ZnTa₄B (space group P4/mcc, No. 124)
functional: r²SCAN
enthalpy of formation: -0.35 eV per atom

Ca6Si6O17(OH)2 (space group P-1)
functional: r²SCAN
m* of holes at 2° from the c-axis: 1.2 m_0
mh* (4° from b*): 40 m_0

NaMnPuBr6 (space group P-31c)
functional: HSE
calculated smallest direct gap: 3.40 eV

In₅RuCa (space group P4/mmm, No. 123)
functional: r²SCAN
bare Drude plasma energy: 4.37 eV
energy of the lowest-lying plasmon: 12.07 eV
−Re(ε)/Im(ε) at a wavelength of 633 nm: 0.16
solar absorptance of an opaque sample: 38 %
visible light transmittance of a 10 nm film: 17 %
spectral width of the indefinite-permittivity range: 0.00 eV